DFT results

formula	space group	theory	V/N [Å³/atom]
cubic ordered LiBr<sub>0.25</sub>Cl<sub>0.75</sub>	Pm-3m	r²SCAN	17.7
rhombohedral AuRhF<sub>6</sub>	R-3	r²SCAN	13.0